With r²SCAN, we obtain for La2PtP2 (space group P6_3/mmc, hexagonal) a bare Drude plasma energy of 2.00 eV, a lowest unscreened intraband plasma energy over electric-field directions of 1.48 eV, a lowest plasmon energy of 14.81 eV, an α_s (opaque sample) of 62 %, a fraction of daylight transmitted by a 10-nm-thick film of 38 % and an energy width ΔE of the hyperbolic window of 0.00 eV.
With r²SCAN, we obtain for Cu3Sn4 (space group R-3m) a bare Drude plasma energy of 7.36 eV, a lowest unscreened intraband plasma energy over electric-field directions of 7.03 eV, a lowest plasmon energy of 14.00 eV, a LSPR quality factor −ε′/ε″ (λ = 633 nm) of 1.0, an α_s (opaque sample) of 21 % and a fraction of daylight transmitted by a 10-nm-thick film of 16 %.
Calculations on Zr3Zn3N (space group Fd-3m, cubic) with r²SCAN yield a bare Drude plasma energy of 1.93 eV, a lowest plasmon energy of 15.26 eV, a LSPR quality factor −ε′/ε″ (λ = 633 nm) of 0.01, an α_s (opaque sample) of 46 %, a fraction of daylight transmitted by a 10-nm-thick film of 30 % and a mean imaginary part of the interband dielectric function from 800 to 2500 nm of 40.
Calculations on BaInGe (space group P3m1, trigonal) with r²SCAN yield a bare Drude plasma energy of 3.37 eV, a lowest unscreened intraband plasma energy over electric-field directions of 3.30 eV, a lowest plasmon energy of 10.67 eV, an interband absorption edge of 0.50 eV, an α_s (opaque sample) of 58 % and a fraction of daylight transmitted by a 10-nm-thick film of 33 %.